Calculated properties

LAK on r2SCAN geometries gives α-Ga<sub>2</sub>O<sub>3</sub>:Ce (R-3c) with Ce_Ga on 3.12% of Ga sites, 1.3×10²¹ cm⁻³ (periodic array of neutral dopants, at the undoped r2SCAN lattice, no spin-orbit coupling) (remark: not checked against measurements; dopant states pin the Fermi level, so the carrier count is an estimate; the valence band edge is ill-defined) a mean energy of the lowest majority-spin Ce f level in the conduction band (above the valence band edge) of 4.21 eV, a bottom of the lowest majority-spin Ce f level in the conduction band (above the valence band edge) of 4.20 eV, a top of the lowest majority-spin Ce f level in the conduction band (above the valence band edge) of 4.21 eV, a filling of the lowest majority-spin Ce f level in the conduction band of 93 % and a share on Ce of the lowest majority-spin Ce f level in the conduction band of 98 %.
TASK on r2SCAN geometries gives InGaZnO<sub>4</sub> (space group R3m) doped with 1.4×10²¹ cm⁻³ Ce on 11.1% of the Zn sites (crystal with Ga and Zn in separate layers, periodic array of neutral dopants, at the undoped r2SCAN lattice, no spin-orbit coupling) (remark: not checked against measurements) a mean energy of the lowest majority-spin Ce f level in the conduction band (above the valence band edge) of 3.91 eV, a bottom of the lowest majority-spin Ce f level in the conduction band (above the valence band edge) of 3.91 eV, a top of the lowest majority-spin Ce f level in the conduction band (above the valence band edge) of 3.91 eV, a filling of the lowest majority-spin Ce f level in the conduction band of 93 % and a share on Ce of the lowest majority-spin Ce f level in the conduction band of 98 %.
TASK on r2SCAN geometries predicts that InGaZnO<sub>4</sub> (space group R3m) doped with 1.4×10²¹ cm⁻³ Ce on 11.1% of the In sites (crystal with Ga and Zn in separate layers, periodic array of neutral dopants, at the undoped r2SCAN lattice, no spin-orbit coupling) (remark: not checked against measurements; dopant states pin the Fermi level, so the carrier count is an estimate) has a mean energy of the lowest majority-spin Ce f level in the conduction band (above the valence band edge) of 3.44 eV, a bottom of the lowest majority-spin Ce f level in the conduction band (above the valence band edge) of 3.41 eV, a top of the lowest majority-spin Ce f level in the conduction band (above the valence band edge) of 3.52 eV, a filling of the lowest majority-spin Ce f level in the conduction band of 80 % and a share on Ce of the lowest majority-spin Ce f level in the conduction band of 96 %.
r2SCAN gives Ce-substituted In<sub>2</sub>O<sub>3</sub> (Ia-3, 3.12% of In atoms replaced, dopant density 9.5×10²⁰ cm⁻³) (periodic array of neutral dopants, site beside 6 O, at the undoped r2SCAN lattice, site symmetry 2, no spin-orbit coupling) (remark: not checked against measurements; another form is close in energy, and other methods may prefer it; dopant states pin the Fermi level, so the carrier count is an estimate) a mean energy of the lowest majority-spin Ce f level in the conduction band (above the valence band edge) of 2.54 eV, a bottom of the lowest majority-spin Ce f level in the conduction band (above the valence band edge) of 2.53 eV, a top of the lowest majority-spin Ce f level in the conduction band (above the valence band edge) of 2.54 eV, a filling of the lowest majority-spin Ce f level in the conduction band of 48 % and a share on Ce of the lowest majority-spin Ce f level in the conduction band of 98 %.